We ran PBEsol+DMFT on Pd4NiPt in No. 1 and found that its largest screened d-shell local moment in the paramagnetic phase is 0.689 μB, its maximum equal-time d-shell moment is 1.059 μB and its m*/m_band is 1.493.
When NiS2 in Pnnm is calculated with PBEsol+DMFT, the largest screened d-shell local moment in the paramagnetic phase is 0.440 μB, the maximum equal-time d-shell moment is 1.123 μB and the m*/m_band is 1.832.
We ran PBEsol+DMFT on D022 VPt3 in I4/mmm and found that its largest screened d-shell local moment in the paramagnetic phase is 0.652 μB and its maximum equal-time d-shell moment is 1.970 μB.
When neutral Vac(Sr) in Sr2RuFeO6 in No. 12 (40-atom cell) is calculated with PBEsol+DMFT, the largest screened d-shell local moment in the paramagnetic phase is 4.368 μB and the maximum equal-time d-shell moment is 4.445 μB.
When a neutral Se vacancy (site 6 of 7) in VPt3SSe7 in Pm (24-atom cell) is calculated with PBEsol+DMFT, the largest screened d-shell local moment in the paramagnetic phase is 1.207 μB and the maximum equal-time d-shell moment is 2.122 μB.
When Mg2NbAs3 in No. 36 is calculated with PBEsol+DMFT, the largest screened d-shell local moment in the paramagnetic phase is 0.060 μB, the maximum equal-time d-shell moment is 1.721 μB and the m*/m_band is 1.069.
We ran PBEsol+DMFT on tetragonal MnV2O4 in No. 141 (remark: not the ground state) and found that its largest screened d-shell local moment in the paramagnetic phase is 4.801 μB and its maximum equal-time d-shell moment is 4.822 μB.
When neutral Vac(Pt) in CoPtNi6 in No. 123 (32-atom cell) is calculated with PBEsol+DMFT, the largest screened d-shell local moment in the paramagnetic phase is 1.521 μB and the maximum equal-time d-shell moment is 1.842 μB.
We ran PBEsol+DMFT on Cr substituting for Ge in CuInGeO4 in Cc (1 in 4) and found that its largest screened d-shell local moment in the paramagnetic phase is 2.015 μB and its maximum equal-time d-shell moment is 2.362 μB.
When Sb(Bi) in Cu2BiO4 in No. 15 (1 in 4) is calculated with PBEsol+DMFT, the largest screened d-shell local moment in the paramagnetic phase is 0.750 μB and the maximum equal-time d-shell moment is 0.921 μB.
When Pt(Ni) in NiAlS2 in No. 122 (25% Pt) is calculated with PBEsol+DMFT, the largest screened d-shell local moment in the paramagnetic phase is 0.882 μB and the maximum equal-time d-shell moment is 1.066 μB.
When the (100) surface plane of Mn2CrCGe in No. 140 (7.8 Å film) is calculated with PBEsol+DMFT, the largest screened d-shell local moment in the paramagnetic phase is 2.933 μB and the maximum equal-time d-shell moment is 3.220 μB.
We ran PBEsol+DMFT on F(S) in 2H-niobium disulfide (1 in 16) and found that its largest screened d-shell local moment in the paramagnetic phase is 0.208 μB and its maximum equal-time d-shell moment is 1.695 μB.
When Cr(Fe) in Y2FeIr4P3 in No. 115 (1 in 4) is calculated with PBEsol+DMFT, the largest screened d-shell local moment in the paramagnetic phase is 2.138 μB and the maximum equal-time d-shell moment is 2.472 μB.
When neutral H(i) in Mn6N in No. 12 (28-atom cell) is calculated with PBEsol+DMFT, the largest screened d-shell local moment in the paramagnetic phase is 0.591 μB and the maximum equal-time d-shell moment is 2.153 μB.
When Mn(Ni) in WNiAl2 in No. 225 (12.5% Mn) is calculated with PBEsol+DMFT, the largest screened d-shell local moment in the paramagnetic phase is 3.001 μB and the maximum equal-time d-shell moment is 3.247 μB.